According to r²SCAN, the 193Ir Mössbauer effect in rhombohedral Ir₂RhY₄ (R3̄m) has an Ir isomer shift relative to Ir metal of 2.31 mm/s. At the r²SCAN level, the 193Ir Mössbauer effect in tetragonal GaIr₂Ni₄Si (P4̄m2) shows an Ir isomer shift relative to Ir metal of 0.12 mm/s. According to r²SCAN, the 193Ir Mössbauer spectrum of Mg2Ir2Ge (C2/c) has an Ir isomer shift relative to Ir metal of 1.03 mm/s. At the r²SCAN level, the 193Ir Mössbauer spectrum of TcIr (P-6m2) shows an Ir isomer shift relative to Ir metal of 0.67 mm/s.